tetragonal (P42/nmc) Hf0.5Zr0.5O2:Bi with Bi at a cation-site fraction of 12.5% and compensating V_O at an O-site fraction of 3.12%, zero external stress, random alloy modelled by one Hf14Zr14Bi4O62 SQS; r2SCAN+rVV10 (remark: the tetragonal cell is distorted, and is tetragonal only on average); effective coordination number of bismuth: 5.6; mean bond length at Bi sites: 2.295 Å; effective coordination number of hafnium: 6.4; mean bond length at Hf sites: 2.125 Å; effective coordination number of zirconium: 6.6; mean bond length at Zr sites: 2.153 Å
bismuth-doped TiO2 anatase with interstitial hydrogen (1 Bi in place of Ti and 1 H_int in 8 formula units), most stable of the configurations tested, unstressed, P1 space group; r2SCAN+rVV10 (remark: not checked against measurements); Bi effective coordination number: 5.7; largest deviation of Bi from its ideal lattice site: 0.09 Å; largest deviation of O from its ideal lattice site: 0.89 Å; average distance from H to its bonded neighbors: 0.976 Å; d_min of H bonds: 0.976 Å; H effective coordination number: 1
Bi-doped monoclinic ZrO2 (P21/c) with Bi on 18.8% of cation sites and charge-compensating vacancies on 4.69% of O sites, zero external stress, random alloy modelled by one Zr26Bi6O61 SQS; r2SCAN+rVV10; effective coordination number of bismuth: 5.6; mean bond length at Bi sites: 2.274 Å; effective coordination number of zirconium: 6.5; mean bond length at Zr sites: 2.144 Å; effective coordination number of oxygen: 3.3; mean bond length at O sites: 2.160 Å
anatase TiO2:Bi (2 Bi replacing Ti, 1 O vacancy, 16-formula-unit cell), lowest-energy configuration found, relaxed to zero stress, space group P-1; r2SCAN+rVV10 (remark: not checked against measurements; the anatase cell is partly reconstructed); Bi effective coordination number: 5; largest deviation of Bi from its ideal lattice site: 0.43 Å; largest deviation of O from its ideal lattice site: 1.24 Å